Relaxed structures from a DFT study of a C vacancy near the interface of Al2O3 on 4H-SiC(0001)

They can include metastable forms and reference structures, such as a clean host or a free molecule. Learned potentials proposed many of the starting structures, and made any amorphous part.

A periodic cell (Al100C149H8O162Si150, charge -1, net moment 1 μB), relaxed in HSE06:
569
Lattice="10.6706 11.0892 0 -11.5242 11.0892 0 0.2194 0.2714 24.2736" pbc="T T T"
C -3.344 11.877 0.132
C 7.761 11.893 0.132
C -3.776 3.747 0.231
C -4.602 6.649 0.243
C 3.464 7.52 0.21
C 0.447 8.209 0.192
C -5.502 9.615 0.198
C 5.601 9.633 0.174
C -1.196 14.167 0.229
C -4.205 14.828 0.216
C -7.234 15.52 0.174
C 3.86 15.524 0.188
C -5.024 17.744 0.213
C 0.016 19.293 0.213
C 0.063 0.093 0.296
C -0.761 3.097 0.258
C -7.663 7.511 0.289
C -2.403 8.899 0.28
C -8.504 10.473 0.281
C 2.592 10.478 0.256
C -0.369 11.179 0.289
C -6.346 12.597 0.324
C 4.754 12.608 0.322
C -2.836 20.003 0.254
C 2.219 2.332 0.374
C 1.307 5.238 0.354
C 1.79 13.423 0.374
C 0.867 16.321 0.373
C -2.057 17.064 0.43
C -1.621 5.979 0.458
Si -2.478 2.529 0.816
Si -6.35 6.187 0.783
Si 4.754 6.188 0.751
Si 1.747 7.023 0.797
Si -4.188 8.391 0.817
Si 6.902 8.401 0.788
Si -5.035 11.345 0.818
Si 6.068 11.357 0.81
Si -2.915 13.602 0.8
Si -5.913 14.351 0.848
Si 0.465 1.843 0.902
Si -3.35 5.447 0.928
Si -7.17 9.203 0.917
Si 3.933 9.21 0.882
Si -10.219 9.897 0.892
Si 0.877 9.898 0.876
Si -2.09 10.672 0.871
Si 9.008 10.682 0.864
Si 0.034 12.925 0.891
Si 5.188 14.358 0.86
Si -3.787 16.533 0.903
Si 1.281 18.099 0.877
Si 2.641 4.05 1
Si -1.149 7.69 1.03
Si -8.031 12.156 0.993
Si 3.068 12.158 0.981
Si 2.212 15.14 1.009
Si -1.606 18.786 0.993
Si -0.363 4.764 1.1
Si -0.814 15.825 1.061
C 1.853 6.994 2.645
C -2.48 2.536 2.744
C -6.353 6.22 2.718
C 4.761 6.219 2.683
C -4.167 8.426 2.734
C 6.913 8.437 2.706
C -5.051 11.376 2.734
C 6.054 11.394 2.726
C -2.923 13.604 2.729
C -5.918 14.35 2.75
C 0.497 1.806 2.792
C 2.624 4.018 2.839
C -3.346 5.472 2.81
C -7.199 9.197 2.789
C 3.91 9.217 2.751
C -10.179 9.92 2.782
C 0.918 9.929 2.76
C -2.068 10.661 2.766
C 9.028 10.668 2.76
C -8.05 12.14 2.834
C 3.049 12.148 2.824
C 0.065 12.89 2.782
C 5.184 14.36 2.761
C -3.786 16.554 2.787
C 1.326 18.051 2.781
C -1.64 18.792 2.845
C -0.335 4.783 2.943
C -1.156 7.692 2.896
C 2.193 15.111 2.853
C -0.804 15.826 2.889
Si 5.187 7.945 3.341
Si -1.222 1.305 3.405
Si -5.065 4.996 3.402
Si 3.068 5.759 3.38
Si -2.892 7.195 3.437
Si -5.896 7.941 3.372
Si -8.907 8.686 3.418
Si 2.206 8.697 3.371
Si -0.785 9.435 3.442
Si -3.773 10.154 3.389
Si 7.319 10.161 3.375
Si -6.751 10.905 3.421
Si 4.351 10.912 3.405
Si -9.768 11.645 3.428
Si 1.332 11.641 3.416
Si -1.654 12.385 3.401
Si -4.632 13.11 3.369
Si 6.479 13.123 3.376
Si -7.612 13.876 3.436
Si 3.491 13.875 3.438
Si -2.528 15.318 3.433
Si -5.502 16.08 3.381
Si 2.625 16.844 3.423
Si -3.365 18.289 3.404
Si -1.223 20.527 3.421
Si 0.919 3.517 3.489
Si -2.066 4.256 3.464
Si 0.265 6.537 3.517
Si 0.485 14.595 3.466
Si -0.365 17.563 3.465
C 5.157 7.939 5.249
C -1.235 1.292 5.303
C -2.088 4.245 5.343
C -5.076 4.992 5.299
C 2.992 5.735 5.263
C -2.923 7.199 5.323
C -5.916 7.942 5.28
C -8.911 8.678 5.309
C 2.144 8.663 5.254
C -0.815 9.443 5.32
C -3.793 10.157 5.288
C 7.3 10.153 5.274
C -6.776 10.9 5.306
C 4.312 10.891 5.289
C -9.772 11.633 5.314
C 1.324 11.639 5.303
C -1.663 12.389 5.3
C -4.65 13.114 5.276
C 6.452 13.111 5.282
C -7.633 13.861 5.317
C 3.472 13.86 5.319
C 0.479 14.594 5.339
C -2.529 15.332 5.318
C -5.526 16.084 5.277
C 2.616 16.826 5.314
C -0.375 17.556 5.338
C -3.377 18.294 5.293
C -1.232 20.521 5.307
C 0.9 3.491 5.354
Si 1.461 6.877 5.702
Si 0.468 1.779 5.947
Si 2.599 4.018 5.924
Si -3.363 5.482 5.938
Si -6.346 6.225 5.931
Si 4.694 6.226 5.896
Si -4.207 8.434 5.93
Si 6.856 8.432 5.904
Si 3.851 9.148 5.891
Si -7.199 9.172 5.925
Si 0.899 9.896 5.914
Si -2.093 10.656 5.927
Si 9.001 10.657 5.918
Si -5.07 11.388 5.917
Si 6.018 11.381 5.908
Si -8.064 12.134 5.926
Si 3.033 12.126 5.918
Si 0.046 12.864 5.936
Si -2.954 13.608 5.926
Si 8.155 13.61 5.939
Si -5.925 14.357 5.912
Si 5.184 14.353 5.923
Si 2.189 15.094 5.939
Si -0.814 15.826 5.944
Si -3.817 16.572 5.916
Si 1.333 18.047 5.947
Si -1.669 18.794 5.925
Si 0.477 20.999 5.933
Si -0.374 4.779 6.027
Si -1.197 7.675 6.005
C 1.662 6.922 7.724
C 0.466 1.765 7.831
C 2.596 4.001 7.815
C -3.373 5.483 7.821
C 4.714 6.22 7.786
C -4.241 8.437 7.819
C 6.851 8.431 7.791
C -7.218 9.174 7.821
C 3.856 9.162 7.787
C 0.893 9.896 7.805
C -2.106 10.661 7.813
C 8.992 10.652 7.803
C -5.088 11.385 7.803
C 6 11.373 7.794
C -8.071 12.132 7.809
C 3.026 12.128 7.802
C 0.045 12.862 7.819
C -2.964 13.609 7.815
C 8.129 13.594 7.828
C -5.925 14.358 7.801
C 5.176 14.353 7.811
C 2.181 15.089 7.825
C -0.818 15.824 7.826
C -3.808 16.577 7.797
C 4.314 17.311 7.821
C 1.324 18.036 7.83
C -1.673 18.793 7.802
C 0.472 20.988 7.817
C -0.414 4.697 7.9
C -1.277 7.718 7.873
Si 2.177 2.277 8.443
Si 4.304 4.494 8.422
Si 1.298 5.223 8.446
Si 6.426 6.708 8.432
Si 3.387 7.429 8.371
Si 0.448 8.163 8.436
Si 8.556 8.926 8.43
Si 5.564 9.646 8.436
Si 2.589 10.404 8.434
Si -0.385 11.125 8.428
Si -3.395 11.881 8.441
Si 7.693 11.867 8.438
Si -6.359 12.631 8.42
Si 4.737 12.622 8.419
Si 1.757 13.36 8.443
Si -1.252 14.088 8.432
Si -4.226 14.868 8.448
Si 3.893 15.582 8.44
Si -2.103 17.075 8.437
Si 0.035 19.263 8.449
Si -0.814 22.214 8.434
Si -0.834 2.98 8.463
Si -1.673 5.982 8.472
Si -4.646 6.708 8.465
Si -2.545 8.939 8.462
Si -5.513 9.662 8.463
Si -8.498 10.413 8.45
Si 6.878 14.862 8.462
Si 0.893 16.31 8.459
Si 3.029 18.538 8.456
C -0.845 2.964 10.345
C -1.659 5.999 10.34
C 3.413 7.435 10.293
C 0.467 8.161 10.342
C -2.55 8.947 10.34
C 8.551 8.932 10.308
C 5.557 9.641 10.343
C 2.591 10.424 10.344
C -0.384 11.114 10.313
C -3.421 11.876 10.339
C 7.669 11.859 10.335
C -6.36 12.643 10.293
C 4.736 12.636 10.292
C -1.266 14.074 10.312
C -7.211 15.574 10.319
C 3.892 15.574 10.335
C -2.085 17.09 10.309
C -5.084 17.791 10.319
C 0.042 19.248 10.343
C -0.812 22.196 10.316
C 1.311 5.201 10.363
C -4.645 6.704 10.353
C -5.527 9.656 10.371
C -8.502 10.425 10.356
C -9.341 13.368 10.356
C 1.761 13.367 10.355
C -4.214 14.891 10.365
C 6.886 14.883 10.38
C 0.888 16.291 10.366
C 3.015 18.532 10.353
Si 0.463 1.749 10.908
Si 2.612 4.005 10.936
Si -0.423 4.717 10.945
Si 4.729 6.225 10.902
Si 3.845 9.15 10.922
Si 0.891 9.878 10.942
Si 8.98 10.649 10.9
Si -2.114 10.66 10.909
Si 0.035 12.848 10.892
Si -2.982 13.597 10.893
Si 8.109 13.579 10.906
Si 5.187 14.349 10.915
Si -5.914 14.36 10.909
Si 2.189 15.088 10.943
Si -0.854 15.814 10.934
Si 4.323 17.307 10.944
Si 0.466 20.967 10.946
Si -3.324 5.541 11.048
Si 1.731 6.915 10.952
Si -1.256 7.726 10.961
Si -4.24 8.424 11.011
Si 6.849 8.416 10.98
Si -7.236 9.167 10.954
Si -5.135 11.387 10.976
Si 5.952 11.365 10.966
Si -8.047 12.159 10.954
Si 3.051 12.15 10.953
Si -3.761 16.638 11.022
Si 1.312 18.007 10.964
Si -1.685 18.811 10.951
H 0.511 1.682 12.383
H 4.686 6.222 12.394
H 0.06 12.803 12.367
H 4.283 17.277 12.435
O -0.525 4.66 12.531
O -2.027 10.744 12.543
O 9.065 10.733 12.535
O -0.971 15.749 12.517
O 2.782 4.02 12.621
O 1.832 6.873 12.619
O -1.361 7.904 12.618
O -4.206 8.282 12.61
O 6.892 8.29 12.579
O 3.715 9.23 12.583
O -7.361 9.259 12.608
O 0.875 9.689 12.591
O -5.359 11.441 12.608
O 5.721 11.39 12.594
O 3.201 12.241 12.634
O -7.896 12.253 12.633
O -3.094 13.541 12.559
O 7.988 13.518 12.569
O -5.914 14.287 12.584
O 5.184 14.277 12.589
O 2.351 15.103 12.626
O -3.554 16.817 12.649
O 1.399 17.963 12.629
O -1.793 18.993 12.605
O 0.451 20.772 12.592
O -3.109 5.709 12.68
Al -6.865 10.836 13.47
Al 4.226 10.801 13.454
Al -7.496 14.007 13.541
Al 3.602 13.998 13.546
Al -3.429 18.521 13.538
Al -2.991 7.43 13.558
Al 2.018 8.487 13.647
Al -1.738 4.105 13.666
Al -0.941 9.439 13.68
Al 9.12 12.136 13.74
Al -4.623 13.453 13.743
Al -2.166 15.17 13.66
Al 1.584 19.584 13.661
Al -1.376 20.531 13.676
Al -1.966 12.129 13.751
Al 6.476 13.468 13.764
Al 2.548 5.42 13.918
Al 2.126 16.509 13.924
O -0.782 2.614 14.136
O -1.197 13.696 14.135
O -0.637 11.114 14.421
O 10.454 11.118 14.412
O -3.355 3.779 14.594
O -2.4 8.907 14.619
O -8.382 10.142 14.596
O 2.723 10.129 14.59
O -3.573 12.12 14.601
O 7.517 12.119 14.6
O -6.388 13.053 14.632
O 4.721 13.066 14.64
O -3.786 14.863 14.582
O -2.838 19.997 14.607
O 3.93 4.395 14.723
O 2.87 7.08 14.717
O 3.506 15.486 14.722
O 2.448 18.174 14.719
O 0.485 8.797 14.771
O 0.047 19.885 14.769
Al -10.029 11.026 14.87
Al 1.077 11.016 14.867
O -9.521 12.74 14.888
O 1.584 12.734 14.891
O 1.265 4.539 14.953
O 0.841 15.627 14.952
Al 0.697 2.788 15.053
O -1.326 5.217 15.064
O -5.958 10.482 15.14
O 5.135 10.48 15.137
Al 0.278 13.875 15.057
O -1.753 16.293 15.051
O -3.462 6.823 15.249
O -3.888 17.909 15.232
Al -3.135 5.142 15.729
Al -3.559 16.23 15.714
Al -4.418 11.188 15.781
Al 6.676 11.185 15.777
Al 0.15 5.481 15.977
Al -0.282 16.569 15.972
Al -7.285 9.622 16.063
Al 3.815 9.618 16.065
Al -2.943 8.387 16.224
Al -6.789 12.464 16.236
Al 4.312 12.463 16.236
Al -3.373 19.475 16.213
Al -7.089 15.476 16.41
Al 4.012 15.477 16.409
Al 2.836 7.162 16.474
Al 2.408 18.254 16.476
O -0.142 2.393 16.64
O 0.969 6.895 16.607
Al 0.376 8.624 16.597
O -10.522 10.67 16.626
O 0.579 10.666 16.627
O -0.571 13.487 16.64
O 0.54 17.982 16.602
Al -0.056 19.712 16.594
O -6.573 8.014 16.83
O 4.525 8.006 16.819
O -8.794 8.882 16.84
O -5.305 15.463 16.757
O 5.796 15.463 16.762
O 2.309 8.883 16.855
O -3.732 10.018 16.898
O 7.367 10.019 16.889
O -5.131 12.476 16.891
O 5.968 12.472 16.895
O -7.633 11.124 17.026
O 3.465 11.122 17.026
O -7.483 13.858 17.133
O 3.615 13.86 17.127
O -1.819 19.553 17.149
O -1.388 8.465 17.155
O -2.216 5.065 17.327
O 3.245 5.533 17.26
O -2.638 16.166 17.316
O 2.822 16.625 17.256
Al 0.234 0.945 17.565
O 0.348 4.709 17.638
Al -0.197 12.034 17.554
O -0.078 15.799 17.633
O -3.804 7.453 17.723
Al -4.681 14.04 17.693
Al 6.42 14.036 17.7
O -4.235 18.544 17.708
Al -1.058 3.569 17.755
Al -1.489 14.667 17.754
Al -9.18 10.435 17.858
Al 1.916 10.447 17.86
O -2.998 13.724 18.084
O 8.103 13.718 18.093
Al -5.47 7.785 18.207
Al 5.624 7.782 18.203
Al 1.883 5.163 18.418
Al -2.465 6.47 18.371
O -9.681 12.178 18.384
O 1.41 12.194 18.372
Al 1.455 16.258 18.411
Al -2.883 17.578 18.358
O -1.443 11.244 18.541
O 9.654 11.227 18.54
O 0.585 9.056 18.631
Al -8.249 13.193 18.578
Al 2.848 13.202 18.572
O 0.16 20.157 18.629
Al -3.957 10.313 18.689
Al 7.13 10.313 18.677
O -5.538 9.482 18.899
O 5.545 9.491 18.869
Al -1.191 9.048 18.979
Al -1.621 20.167 18.978
O -0.463 2.617 19.236
O 2.373 3.548 19.205
O -0.904 13.732 19.247
O 1.948 14.645 19.199
O -8.382 9.978 19.339
O -1.28 7.229 19.424
O 2.683 10.026 19.366
Al 8.724 12.549 19.403
Al -2.377 12.56 19.398
O -5.358 14.554 19.364
O 5.738 14.552 19.367
O -1.696 18.333 19.415
O -5.735 6.464 19.524
O 5.365 6.458 19.513
O -4.149 11.902 19.547
O 6.948 11.901 19.548
O -6.922 12.275 19.487
O 4.175 12.286 19.475
O -2.884 9.313 19.626
O 8.194 9.305 19.613
O 1.7 6.429 19.687
Al -6.779 10.466 19.682
Al 4.31 10.474 19.661
O 1.279 17.52 19.68
O -2.968 5.509 19.778
Al 1.797 8.411 19.831
O -3.384 16.612 19.765
Al 1.358 19.512 19.847
Al -5.041 16.212 19.947
Al -4.625 5.117 19.961
Al 1.008 2.837 20.126
Al 0.581 13.935 20.116
Al -5.609 13.148 20.462
Al 5.491 13.14 20.461
O -7.725 8.119 20.635
O 3.422 8.148 20.553
Al -1.669 6.286 20.937
Al -2.075 17.384 20.92
O -0.869 9.697 20.99
O 1.087 12.466 21.047
O -1.311 20.797 20.955
Al -6.662 6.892 21.075
Al 4.442 6.911 21.072
O -10.001 12.458 21.051
O 0.671 4.176 21.202
O -1.913 12.248 21.201
O 9.195 12.25 21.206
O 0.265 15.273 21.202
Al 1.5 5.806 21.431
Al -2.568 9.191 21.431
Al 8.527 9.195 21.413
O -6.579 10.316 21.445
O 4.533 10.342 21.423
Al 1.094 16.901 21.431
O 1.395 9.032 21.524
Al -0.377 11.366 21.503
Al 10.732 11.354 21.507
O 0.947 20.199 21.53
O 3.428 5.489 21.614
O -7.103 13.649 21.61
O 3.996 13.648 21.612
O 3.006 16.559 21.613
O -0.081 6.834 21.739
O -2.814 7.402 21.717
O -0.479 17.94 21.727
O -3.205 18.495 21.719
O -4.648 5.147 21.796
O 5.785 7.886 21.812
O -4.315 13.432 21.793
O 6.782 13.431 21.796
O -5.059 16.241 21.782
O -5.363 7.872 21.871
O -1.849 4.697 22.032
Al 3.049 9.35 22.007
O -3.826 10.359 21.977
O 7.28 10.365 21.973
O -2.263 15.789 22.015
Al -8.065 9.33 22.06
Al -8.538 12.534 22.142
Al 2.556 12.544 22.131
Al -3.264 12.033 22.391
Al 7.84 12.036 22.392
Al -3.435 3.958 22.539
Al -0.006 8.524 22.533
Al -5.339 9.591 22.506
Al 5.759 9.591 22.485
Al -3.855 15.051 22.524
Al -0.423 19.617 22.538
Al -4.202 6.785 22.589
Al -7.581 15.161 22.625
Al 3.527 15.157 22.633
Al -4.609 17.88 22.561
Al -0.673 15.311 22.747
Al -0.255 4.225 22.764
O 2.759 10.968 23.024
O 3.645 8.094 23.071
O -8.326 10.965 23.053
O -0.049 11.46 23.15
O -2.146 20.248 23.13
O 2.615 2.818 23.191
O 1.235 5.255 23.223
O -7.556 8.058 23.152
O -1.734 9.132 23.151
O -11.124 11.458 23.156
O 2.189 13.913 23.192
O 0.808 16.36 23.233
H -6.154 12.859 23.504
H 4.951 12.878 23.503
H -1.338 6.301 23.644
H -1.785 17.383 23.616
